Relaxed structures from a DFT study of these cases:
- a C vacancy with added 4 H near the interface of SiO2 on the polar faces of 4H-SiC
- a C vacancy near the interface of SiO2 on the polar faces of 4H-SiC

They can include metastable forms and reference structures, such as a clean host or a free molecule. Learned potentials proposed many of the starting structures, and made any amorphous part.

A periodic cell (C90H12O63Si120), relaxed in r2SCAN:
285
Lattice="11.0972 0 0 -0.4268 11.089 0 -0.8096 0.6209 25.9901" pbc="T T T"
C 4.066 4.639 0.493
C 4.934 1.638 0.631
C 3.176 7.628 0.613
C 10.855 0.111 0.746
C 7.966 1.041 0.718
C 1.889 2.384 0.741
C 0.976 5.303 0.713
C 6.164 6.865 0.683
C 8.282 9.026 0.687
C 2.321 10.561 0.739
C 10.017 3.053 0.768
C 7.038 3.892 0.758
C 9.188 6.068 0.8
C 0.187 8.29 0.786
C 5.308 9.817 0.766
Si 3.628 2.901 1.217
Si 2.758 5.857 1.154
Si 6.601 2.176 1.327
Si 5.744 5.133 1.277
Si 7.859 7.322 1.339
Si 4.884 8.086 1.316
Si 1.899 8.819 1.324
Si 7.039 10.321 1.252
Si 4.037 11.043 1.342
Si 1.463 0.662 1.36
Si 0.608 3.58 1.365
Si 8.742 4.32 1.372
Si -0.221 6.587 1.421
Si 9.988 9.5 1.363
Si 9.639 1.364 1.476
C 3.623 2.902 3.143
C 2.755 5.848 3.108
C 1.472 0.669 3.24
C 6.602 2.153 3.214
C 0.621 3.611 3.243
C 8.741 4.361 3.244
C 5.735 5.115 3.177
C 7.881 7.321 3.223
C 4.885 8.071 3.2
C 1.907 8.807 3.213
C 10.005 9.523 3.246
C 7.041 10.311 3.173
C 4.039 11.035 3.22
C 9.61 1.388 3.311
C -0.217 6.574 3.275
Si 6.179 0.428 3.835
Si 3.188 1.179 3.832
Si 5.316 3.391 3.817
Si 2.34 4.133 3.796
Si 7.443 5.596 3.843
Si 4.454 6.342 3.809
Si 1.5 7.075 3.837
Si 6.597 8.573 3.824
Si 3.61 9.302 3.84
Si 0.217 1.897 3.905
Si 8.311 2.636 3.865
Si 10.45 4.847 3.877
Si 9.586 7.807 3.878
Si 0.624 10.029 3.866
Si 8.732 10.753 3.885
C 6.178 0.417 5.727
C 3.189 1.175 5.732
C 8.318 2.638 5.74
C 5.32 3.385 5.716
C 2.338 4.138 5.702
C 7.447 5.598 5.737
C 4.46 6.342 5.718
C 1.496 7.077 5.736
C 6.595 8.568 5.728
C 3.61 9.292 5.73
C 0.21 1.9 5.782
C 10.447 4.855 5.758
C 9.589 7.811 5.763
C 0.627 10.034 5.765
C 8.73 10.759 5.769
Si 6.612 2.146 6.326
Si 3.604 2.91 6.334
Si 4.039 11.01 6.34
Si 1.491 0.673 6.395
Si 9.589 1.399 6.378
Si 0.644 3.634 6.371
Si 8.735 4.365 6.364
Si 5.735 5.111 6.355
Si 2.765 5.849 6.371
Si -0.212 6.582 6.366
Si 7.869 7.33 6.36
Si 4.89 8.066 6.362
Si 1.912 8.8 6.38
Si 10.016 9.536 6.394
Si 7.02 10.282 6.388
C 6.617 2.139 8.195
C 3.6 2.911 8.217
C 8.737 4.362 8.244
C 5.731 5.11 8.247
C -0.209 6.588 8.245
C 7.866 7.337 8.239
C 4.036 11 8.224
C 1.492 0.678 8.292
C 9.587 1.399 8.254
C 0.651 3.635 8.252
C 2.762 5.846 8.273
C 4.891 8.066 8.262
C 1.913 8.802 8.273
C 10.017 9.543 8.281
C 7.018 10.288 8.288
Si 4.891 1.66 8.697
Si 7.001 3.855 8.84
Si 9.166 6.117 8.831
Si 7.882 0.929 8.915
Si 1.922 2.413 8.922
Si 10.047 3.114 8.852
Si 4.033 4.609 8.917
Si 1.056 5.354 8.91
Si 6.168 6.832 8.893
Si 3.192 7.569 8.916
Si 0.204 8.308 8.902
Si 8.301 9.052 8.907
Si 5.309 9.788 8.92
Si 2.346 10.527 8.914
Si -0.653 11.274 8.911
H 4.883 1.688 10.146
C 10.058 3.105 10.717
C 6.999 3.837 10.698
C 9.165 6.122 10.684
C 7.906 0.935 10.833
C 1.911 2.435 10.835
C 4.021 4.623 10.831
C 1.05 5.355 10.824
C 6.17 6.822 10.794
C 3.192 7.572 10.827
C 0.196 8.301 10.795
C 8.301 9.051 10.804
C 5.307 9.771 10.831
C 2.342 10.515 10.808
C -0.647 11.281 10.806
Si 8.741 4.358 11.123
Si 1.494 0.686 11.419
Si 5.77 5.082 11.403
Si -0.257 6.571 11.407
Si 7.884 7.302 11.399
Si 1.898 8.798 11.431
Si 10.02 9.551 11.406
Si 7.024 10.287 11.449
H 5.603 0.982 11.525
Si 9.612 1.433 11.462
Si 0.604 3.638 11.465
Si 2.757 5.856 11.467
Si 4.903 8.049 11.475
H 3.943 1.385 11.567
Si 6.697 2.185 11.598
H 5.121 2.621 11.571
Si 3.548 2.97 11.65
Si 4.012 10.923 11.618
C 8.744 4.336 12.852
C 1.498 0.686 13.283
C 5.819 5.074 13.294
C -0.281 6.545 13.31
C 7.905 7.275 13.297
C 1.882 8.8 13.312
C 10.023 9.566 13.278
C 7.026 10.283 13.342
C 9.603 1.458 13.448
C 0.569 3.637 13.425
C 2.779 5.864 13.381
C 4.92 8.049 13.424
C 6.674 2.183 13.517
C 4.021 10.94 13.517
C 3.563 2.956 13.591
Si 7.646 5.443 13.821
Si 10.206 4.809 13.869
Si 4.553 6.295 13.946
Si 1.421 7.082 13.917
Si 9.6 7.824 13.865
Si 0.625 10.053 13.904
Si 8.738 10.783 13.947
Si 6.185 0.414 14.03
Si 3.17 1.147 14.023
Si 0.24 1.881 14.008
Si 8.393 2.892 13.955
Si 5.364 3.421 14.035
Si 6.664 8.527 13.978
Si 2.229 4.218 14.107
Si 3.555 9.194 14.091
C 8.759 4.44 15.182
H 1.262 7.154 15.365
O 9.538 7.956 15.498
O 6.072 0.383 15.645
O 4.769 6.17 15.581
O 6.986 8.567 15.613
O 0.664 10.219 15.553
O 8.735 10.524 15.581
O 2.953 1.022 15.652
O 0.431 1.67 15.673
O 5.543 3.654 15.662
O 1.924 4.527 15.709
O 3.307 8.902 15.696
Si 8.482 9.013 16.151
Si 1.519 0.548 16.256
H 8.754 4.499 16.267
Si 5.168 4.939 16.57
H 10.402 1.786 17.105
Si 2.366 5.141 17.149
Si 6.225 0.738 17.195
O 2.412 6.755 17.171
Si 3.068 8.239 17.167
O 7.447 1.784 17.336
O 3.85 4.57 17.433
O 6.241 5.327 17.709
O 8.735 8.962 17.722
O 4.885 1.456 17.776
O 4.538 8.174 17.826
O 6.081 10.409 17.94
O 1.2 11.514 17.857
O 10.019 1.559 17.965
O 2.092 9.124 18.109
Si 8.604 2.167 18.398
O 1.477 4.57 18.373
O 8.705 3.789 18.53
O 8.939 6.491 18.722
Si 5.565 9.063 18.686
Si 8.379 7.996 18.965
Si 1.467 10.343 18.972
O 6.768 8.066 19.095
Si 4.555 2.216 19.173
O 2.99 2.595 19.308
Si 5.871 5.051 19.303
O 5.483 3.49 19.436
Si 8.695 5.085 19.505
Si 1.876 3.689 19.688
O 0.049 10.029 19.666
O 8.161 1.459 19.787
H 4.818 5.93 19.802
O 4.816 9.54 20.021
O 0.526 2.98 20.237
O 7.226 5.234 20.173
O 2.486 10.694 20.205
O 4.972 1.161 20.317
O 9.039 8.601 20.296
O 9.807 4.874 20.65
Si 4.041 10.77 20.702
Si 10.082 9.706 20.835
O 2.433 4.644 20.905
Si 8.662 1.178 21.29
Si -0.523 3.608 21.316
O 9.249 11.001 21.332
O 9.503 2.493 21.746
O 1.051 6.709 21.75
O -0.231 9.041 22.087
O 7.341 0.937 22.215
Si 1.645 5.26 22.187
O 4.506 10.674 22.252
O 0.4 4.236 22.517
Si 0.194 7.647 22.756
Si 5.62 11.53 23.078
O 9.963 6.804 23.193
O 2.526 5.535 23.516
O 5.229 1.586 23.837
O 1.141 7.921 24.047
O 8.834 4.465 24.087
O 4.093 3.707 24.206
O 2.623 1.584 24.35
O 9.778 2.038 24.309
O 5.086 5.991 24.299
O 3.94 8.182 24.255
O 6.682 8.251 24.261
O 2.392 10.117 24.319
O 8.712 10.379 24.318
O 6.163 10.659 24.312
O 0.003 11.236 24.316
Si 9.591 5.882 24.46
Si 3.681 5.185 24.601
Si 4.071 2.213 24.741
Si 5.327 7.516 24.805
Si 2.446 8.563 24.754
Si 7.322 9.672 24.825
Si 1.503 11.319 24.887
Si 9.638 11.627 24.873
Si 8.804 3.126 25.032
O 7.455 2.14 25.309
O -0.092 5.669 25.273
O 8.549 6.77 25.341
H 0.997 3.016 25.635
H 6.261 4.503 25.654
H -0.646 8.863 25.681
H 4.466 10.446 25.664

A periodic cell (C90H12O63Si120, charge +1, net moment 1 μB), relaxed in r2SCAN:
285
Lattice="11.0972 0 0 -0.4268 11.089 0 -0.8096 0.6209 25.9901" pbc="T T T"
C 4.065 4.636 0.483
C 4.933 1.635 0.622
C 3.177 7.626 0.601
C 10.855 0.108 0.735
C 7.967 1.039 0.704
C 1.889 2.382 0.73
C 7.037 3.888 0.748
C 0.974 5.299 0.697
C 6.166 6.862 0.672
C 8.284 9.024 0.677
C 2.321 10.559 0.728
C 10.016 3.049 0.757
C 9.19 6.063 0.784
C 0.188 8.287 0.775
C 5.308 9.815 0.755
Si 2.759 5.857 1.142
Si 3.628 2.9 1.205
Si 7.038 10.319 1.239
Si 1.462 0.66 1.348
Si 6.597 2.174 1.315
Si 5.742 5.132 1.265
Si 7.857 7.323 1.328
Si 4.883 8.084 1.304
Si 1.9 8.819 1.312
Si 4.036 11.042 1.33
Si 0.605 3.576 1.354
Si 8.741 4.316 1.361
Si -0.221 6.589 1.411
Si 9.987 9.499 1.352
Si 9.639 1.361 1.465
C 3.623 2.899 3.134
C 2.754 5.845 3.098
C 1.472 0.667 3.231
C 6.603 2.149 3.203
C 0.621 3.608 3.233
C 8.741 4.358 3.234
C 5.735 5.112 3.167
C 7.882 7.317 3.212
C 4.886 8.068 3.189
C 1.908 8.804 3.203
C 10.006 9.519 3.237
C 7.042 10.308 3.163
C 4.04 11.032 3.211
C 9.61 1.384 3.302
C -0.217 6.571 3.264
Si 6.178 0.426 3.825
Si 3.187 1.177 3.821
Si 5.315 3.389 3.807
Si 2.34 4.13 3.786
Si 7.442 5.593 3.832
Si 4.453 6.339 3.799
Si 1.502 7.074 3.828
Si 6.596 8.571 3.814
Si 3.61 9.3 3.83
Si 0.216 1.895 3.895
Si 8.31 2.633 3.854
Si 10.449 4.844 3.867
Si 9.586 7.806 3.869
Si 0.624 10.027 3.856
Si 8.731 10.751 3.875
C 6.179 0.413 5.718
C 3.189 1.171 5.724
C 8.319 2.635 5.73
C 5.321 3.381 5.707
C 2.339 4.135 5.694
C 10.448 4.851 5.749
C 7.447 5.595 5.729
C 4.46 6.339 5.709
C 1.497 7.074 5.727
C 6.596 8.564 5.718
C 3.611 9.288 5.721
C 0.211 1.897 5.774
C 9.59 7.808 5.754
C 0.629 10.03 5.756
C 8.731 10.755 5.761
Si 6.614 2.141 6.316
Si 3.605 2.906 6.325
Si 5.736 5.106 6.346
Si 4.04 11.005 6.33
Si 1.492 0.669 6.386
Si 9.59 1.396 6.368
Si 0.645 3.63 6.362
Si 8.736 4.361 6.354
Si 2.767 5.844 6.362
Si -0.21 6.578 6.357
Si 7.871 7.326 6.351
Si 4.891 8.061 6.353
Si 1.913 8.795 6.371
Si 10.018 9.532 6.385
Si 7.022 10.278 6.379
C 9.587 1.395 8.247
C 6.618 2.136 8.187
C 3.6 2.908 8.209
C 0.651 3.632 8.246
C 8.737 4.358 8.236
C 5.732 5.107 8.239
C -0.208 6.585 8.237
C 7.866 7.334 8.231
C 4.036 10.996 8.216
C 1.492 0.675 8.285
C 2.763 5.843 8.265
C 4.891 8.062 8.254
C 1.914 8.798 8.266
C 10.017 9.54 8.273
C 7.018 10.284 8.28
Si 4.892 1.655 8.69
Si 10.049 3.11 8.846
Si 7.003 3.85 8.832
Si 9.169 6.113 8.824
Si 7.883 0.924 8.908
Si 1.925 2.409 8.916
Si 4.034 4.604 8.91
Si 1.059 5.35 8.905
Si 6.17 6.827 8.887
Si 3.193 7.564 8.911
Si 0.205 8.303 8.896
Si 8.303 9.048 8.901
Si 5.311 9.784 8.913
Si 2.347 10.521 8.907
Si -0.651 11.269 8.905
H 4.887 1.684 10.137
C 10.06 3.101 10.712
C 7.001 3.836 10.691
C 9.165 6.122 10.676
C 7.904 0.931 10.826
C 1.912 2.432 10.829
C 4.022 4.62 10.824
C 1.051 5.352 10.818
C 6.17 6.82 10.787
C 3.192 7.569 10.821
C 0.195 8.298 10.788
C 8.299 9.049 10.797
C 5.308 9.77 10.824
C 2.339 10.51 10.801
C -0.649 11.279 10.799
Si 8.739 4.361 11.12
Si 1.491 0.686 11.418
Si 5.768 5.083 11.403
Si -0.259 6.57 11.406
Si 7.882 7.303 11.398
Si 1.894 8.795 11.431
Si 10.017 9.55 11.405
Si 7.021 10.286 11.449
H 5.599 0.982 11.51
H 3.944 1.378 11.549
Si 9.609 1.434 11.466
Si 0.603 3.638 11.467
Si 2.755 5.856 11.468
Si 4.899 8.048 11.476
Si 6.697 2.19 11.601
H 5.124 2.617 11.557
Si 3.546 2.972 11.648
Si 4.005 10.919 11.62
C 8.747 4.33 12.848
C 1.498 0.683 13.278
C 5.821 5.07 13.289
C -0.281 6.541 13.306
C 7.906 7.271 13.292
C 1.883 8.797 13.308
C 10.024 9.563 13.273
C 7.026 10.28 13.337
C 9.604 1.454 13.444
C 0.571 3.634 13.421
C 2.781 5.861 13.377
C 4.921 8.045 13.42
C 6.675 2.179 13.514
C 4.02 10.936 13.513
C 3.566 2.951 13.582
Si 7.647 5.441 13.821
Si 10.206 4.808 13.87
Si 4.554 6.293 13.948
Si 1.42 7.079 13.919
Si 9.599 7.822 13.865
Si 0.624 10.051 13.904
Si 8.737 10.779 13.948
Si 6.185 0.41 14.033
Si 3.169 1.144 14.024
Si 0.24 1.878 14.01
Si 8.393 2.89 13.958
Si 5.365 3.42 14.038
Si 6.664 8.524 13.978
Si 2.228 4.216 14.109
Si 3.554 9.19 14.094
C 8.758 4.439 15.18
H 1.258 7.152 15.366
O 9.537 7.953 15.495
O 0.663 10.219 15.549
O 6.069 0.379 15.642
O 2.952 1.02 15.649
O 4.774 6.167 15.578
O 6.987 8.563 15.609
O 8.734 10.519 15.578
O 0.434 1.669 15.668
O 5.545 3.654 15.659
O 1.921 4.524 15.704
O 3.304 8.894 15.693
Si 8.482 9.01 16.155
Si 1.518 0.546 16.259
H 8.75 4.499 16.265
Si 5.168 4.937 16.575
H 10.411 1.802 17.123
Si 6.227 0.733 17.197
Si 2.362 5.136 17.15
O 2.408 6.75 17.163
Si 3.067 8.234 17.17
O 7.453 1.775 17.325
O 3.847 4.564 17.425
O 6.24 5.325 17.711
O 8.734 8.958 17.722
O 4.888 1.454 17.772
O 4.538 8.165 17.819
O 6.079 10.4 17.933
O 1.2 11.512 17.857
O 10.019 1.553 17.971
O 2.092 9.123 18.104
Si 8.601 2.165 18.395
O 1.473 4.561 18.369
O 8.702 3.788 18.517
O 8.939 6.487 18.714
Si 5.564 9.055 18.684
Si 8.378 7.99 18.966
Si 1.465 10.338 18.973
O 6.767 8.059 19.092
Si 4.557 2.212 19.172
O 2.992 2.589 19.302
Si 5.874 5.047 19.308
O 5.484 3.486 19.434
Si 8.698 5.081 19.497
Si 1.876 3.681 19.686
O 0.044 10.022 19.657
O 8.151 1.461 19.783
H 4.821 5.926 19.806
O 4.81 9.533 20.016
O 0.528 2.968 20.237
O 7.232 5.229 20.172
O 2.482 10.689 20.205
O 4.972 1.154 20.313
O 9.036 8.595 20.297
O 9.814 4.868 20.638
Si 4.038 10.763 20.698
Si 10.078 9.705 20.829
O 2.432 4.64 20.898
Si 8.659 1.177 21.284
Si -0.523 3.603 21.31
O 9.247 11.001 21.324
O 9.499 2.492 21.742
O 1.052 6.709 21.741
O -0.23 9.045 22.082
O 7.342 0.933 22.213
Si 1.642 5.258 22.177
O 4.505 10.667 22.248
O 0.397 4.236 22.512
Si 0.194 7.649 22.743
Si 5.619 11.524 23.068
O 9.963 6.805 23.181
O 2.523 5.535 23.509
O 5.23 1.579 23.834
O 1.139 7.92 24.039
O 8.83 4.464 24.079
O 4.096 3.705 24.198
O 3.942 8.18 24.246
O 2.62 1.586 24.341
O 9.778 2.035 24.3
O 5.089 5.987 24.292
O 6.688 8.243 24.253
O 2.397 10.116 24.31
O 8.713 10.375 24.309
O 6.161 10.653 24.307
O 0.003 11.231 24.307
Si 9.591 5.88 24.442
Si 3.681 5.183 24.585
Si 4.07 2.211 24.727
Si 2.447 8.56 24.738
Si 5.329 7.513 24.79
Si 7.323 9.668 24.811
Si 1.503 11.317 24.872
Si 9.638 11.623 24.858
Si 8.803 3.122 25.017
O 7.454 2.136 25.301
O -0.095 5.671 25.265
O 8.556 6.77 25.334
H 0.997 3.014 25.625
H 6.26 4.498 25.643
H -0.644 8.86 25.67
H 4.467 10.444 25.653

A periodic cell (C90H12O63Si120, charge +1, net moment 1 μB), relaxed in r2SCAN:
285
Lattice="11.0972 0 0 -0.4268 11.089 0 -0.8096 0.6209 25.9901" pbc="T T T"
C 4.07 4.637 0.489
C 4.938 1.637 0.629
C 3.181 7.627 0.608
C 10.86 0.11 0.742
C 7.97 1.04 0.713
C 1.894 2.383 0.737
C 0.98 5.303 0.707
C 6.168 6.865 0.679
C 8.287 9.026 0.683
C 2.326 10.56 0.736
C 10.021 3.051 0.764
C 7.042 3.891 0.754
C 9.193 6.068 0.795
C 0.193 8.29 0.783
C 5.312 9.816 0.764
Si 2.763 5.857 1.145
Si 3.633 2.901 1.209
Si 7.044 10.32 1.244
Si 6.605 2.175 1.318
Si 5.748 5.133 1.268
Si 7.863 7.322 1.33
Si 4.888 8.085 1.309
Si 1.905 8.819 1.318
Si 4.042 11.043 1.336
Si 1.468 0.661 1.352
Si 0.613 3.579 1.355
Si 8.747 4.319 1.362
Si -0.215 6.587 1.412
Si 9.993 9.499 1.355
Si 9.644 1.362 1.467
C 3.628 2.901 3.141
C 2.761 5.848 3.105
C 1.478 0.668 3.238
C 6.608 2.152 3.211
C 0.627 3.609 3.238
C 8.748 4.361 3.239
C 5.74 5.115 3.174
C 7.886 7.321 3.219
C 4.89 8.071 3.199
C 1.914 8.807 3.213
C 10.011 9.522 3.243
C 7.046 10.31 3.171
C 4.045 11.035 3.22
C 9.617 1.385 3.306
C -0.21 6.575 3.271
Si 6.184 0.427 3.828
Si 3.194 1.178 3.825
Si 8.319 2.634 3.849
Si 5.321 3.39 3.807
Si 2.347 4.132 3.787
Si 7.449 5.597 3.829
Si 4.459 6.342 3.801
Si 1.508 7.075 3.83
Si 6.602 8.573 3.817
Si 3.617 9.303 3.837
Si 0.223 1.896 3.895
Si 10.459 4.847 3.863
Si 9.592 7.806 3.869
Si 0.63 10.028 3.859
Si 8.737 10.751 3.876
C 6.186 0.418 5.728
C 3.196 1.174 5.732
C 8.329 2.638 5.73
C 5.327 3.384 5.715
C 2.346 4.138 5.698
C 10.46 4.856 5.749
C 7.454 5.598 5.732
C 4.466 6.344 5.718
C 1.505 7.078 5.735
C 6.601 8.568 5.727
C 3.618 9.296 5.736
C 0.217 1.899 5.778
C 9.595 7.81 5.759
C 0.633 10.032 5.763
C 8.736 10.757 5.765
Si 6.623 2.144 6.305
Si 3.608 2.909 6.325
Si 8.751 4.366 6.328
Si 5.74 5.112 6.335
Si 7.875 7.332 6.35
Si 4.047 11.015 6.341
Si 1.497 0.67 6.388
Si 9.598 1.395 6.365
Si 0.653 3.632 6.358
Si 2.772 5.847 6.365
Si -0.203 6.584 6.355
Si 4.896 8.068 6.359
Si 1.919 8.801 6.376
Si 10.022 9.534 6.386
Si 7.028 10.281 6.382
C 9.595 1.392 8.248
C 6.642 2.151 8.188
C 3.603 2.909 8.214
C 0.66 3.633 8.245
C 8.773 4.369 8.227
C -0.2 6.589 8.239
C 7.869 7.336 8.236
C 4.048 11.01 8.244
C 1.497 0.675 8.289
C 5.745 5.11 8.25
C 2.771 5.843 8.276
C 4.896 8.065 8.266
C 1.921 8.802 8.275
C 10.021 9.539 8.277
C 7.023 10.289 8.29
Si 4.903 1.673 8.7
Si 7.057 3.885 8.719
Si 10.067 3.1 8.834
Si 9.178 6.129 8.816
Si 7.896 0.924 8.914
Si 1.923 2.407 8.917
Si 4.032 4.601 8.912
Si 1.061 5.35 8.904
Si 6.171 6.836 8.895
Si 3.195 7.568 8.917
Si 0.209 8.307 8.897
Si 8.306 9.05 8.904
Si 5.317 9.786 8.923
Si 2.349 10.527 8.914
Si -0.645 11.265 8.906
H 4.965 1.869 10.151
H 6.094 3.212 10.191
C 10.039 3.085 10.701
C 6.882 3.778 10.738
C 9.139 6.092 10.669
C 7.937 0.908 10.845
C 1.869 2.428 10.834
C 4.018 4.59 10.845
C 1.039 5.344 10.819
C 6.159 6.806 10.801
C 3.188 7.559 10.831
C 0.185 8.286 10.79
C 8.298 9.031 10.803
C 5.314 9.761 10.835
C 2.333 10.511 10.809
C -0.642 11.263 10.803
Si 8.75 4.328 11.095
Si 1.486 0.675 11.422
Si -0.268 6.559 11.4
Si 7.873 7.289 11.403
Si 1.887 8.787 11.434
Si 10.016 9.536 11.408
H 5.579 1.104 11.499
Si 9.63 1.406 11.469
H 4.048 1.53 11.521
Si 0.584 3.632 11.462
Si 5.714 5.108 11.461
Si 2.74 5.844 11.478
Si 4.892 8.044 11.486
Si 7.027 10.261 11.459
Si 4.002 10.897 11.594
Si 6.756 2.071 11.707
Si 3.479 2.957 11.662
C 8.675 4.309 12.822
C 1.483 0.68 13.283
C 5.792 5.075 13.324
C -0.305 6.534 13.296
C 7.89 7.264 13.295
C 1.865 8.794 13.311
C 10.011 9.556 13.277
C 0.542 3.631 13.415
C 2.759 5.86 13.388
C 4.905 8.045 13.43
C 7.014 10.272 13.35
C 9.592 1.448 13.451
C 4.008 10.948 13.495
C 6.656 2.167 13.574
C 3.539 2.953 13.598
Si 10.177 4.801 13.834
Si 7.621 5.44 13.822
Si 1.397 7.076 13.919
Si 9.583 7.816 13.866
Si 0.61 10.047 13.909
Si 3.152 1.14 14.028
Si 0.229 1.874 14.014
Si 8.382 2.881 13.973
Si 4.524 6.301 13.972
Si 6.65 8.515 13.987
Si 8.727 10.77 13.957
Si 6.163 0.383 14.059
Si 5.332 3.418 14.056
Si 2.2 4.219 14.119
Si 3.535 9.192 14.091
C 8.751 4.443 15.156
H 1.226 7.149 15.365
O 9.525 7.941 15.496
O 4.747 6.173 15.599
O 6.976 8.55 15.615
O 0.645 10.217 15.554
O 8.723 10.508 15.586
O 2.944 1.004 15.652
O 0.43 1.672 15.671
O 5.518 3.656 15.675
O 1.885 4.531 15.713
O 3.29 8.898 15.691
O 5.612 11.426 15.664
H 8.773 4.514 16.24
Si 8.471 8.997 16.162
Si 1.507 0.542 16.265
Si 5.14 4.939 16.592
H 10.406 1.812 17.127
Si 6.212 0.717 17.214
Si 2.333 5.141 17.159
O 2.387 6.755 17.163
Si 3.054 8.236 17.171
O 7.439 1.761 17.322
O 3.817 4.565 17.434
O 6.216 5.325 17.724
O 8.718 8.945 17.729
O 4.874 1.443 17.779
O 4.527 8.164 17.818
O 1.188 11.511 17.862
O 10.006 1.55 17.966
O 6.074 10.392 17.958
O 2.084 9.127 18.106
Si 8.587 2.158 18.394
O 1.449 4.564 18.38
O 8.684 3.783 18.509
O 8.921 6.478 18.718
Si 5.548 9.045 18.699
Si 8.363 7.98 18.976
Si 1.451 10.337 18.98
O 6.752 8.049 19.106
Si 4.539 2.204 19.178
O 2.975 2.587 19.298
Si 5.859 5.039 19.323
O 5.468 3.478 19.435
Si 8.685 5.07 19.5
Si 1.862 3.678 19.692
O 0.029 10.015 19.654
O 8.142 1.457 19.782
H 4.807 5.916 19.826
O 4.784 9.52 20.025
O 0.518 2.96 20.243
O 7.221 5.214 20.179
O 2.464 10.686 20.215
O 4.954 1.146 20.319
O 9.027 8.585 20.303
O 9.804 4.857 20.636
Si 4.022 10.756 20.71
Si 10.069 9.697 20.834
O 2.424 4.633 20.903
Si 8.649 1.171 21.285
Si -0.532 3.596 21.317
O 9.237 10.994 21.321
O 9.489 2.485 21.744
O 1.051 6.705 21.747
O -0.232 9.041 22.083
O 7.331 0.925 22.209
Si 1.638 5.253 22.185
O 4.497 10.662 22.256
O 0.389 4.233 22.515
Si 0.196 7.647 22.75
Si 5.614 11.519 23.076
O 9.965 6.805 23.189
O 2.522 5.526 23.514
O 5.228 1.578 23.837
O 1.144 7.922 24.042
O 8.834 4.466 24.085
O 4.103 3.706 24.205
O 2.621 1.588 24.349
O 9.784 2.038 24.305
O 5.088 5.99 24.296
O 3.944 8.182 24.251
O 6.688 8.246 24.258
O 2.399 10.119 24.317
O 8.714 10.38 24.314
O 6.162 10.653 24.313
O 0.006 11.232 24.313
Si 9.595 5.882 24.453
Si 3.683 5.183 24.592
Si 4.072 2.212 24.735
Si 2.45 8.563 24.746
Si 5.331 7.515 24.797
Si 7.326 9.669 24.818
Si 1.506 11.319 24.881
Si 9.641 11.627 24.865
Si 8.808 3.125 25.024
O 7.459 2.138 25.306
O -0.088 5.665 25.269
O 8.559 6.774 25.339
H 1.004 3.014 25.631
H 6.264 4.502 25.649
H -0.637 8.864 25.678
H 4.47 10.445 25.662
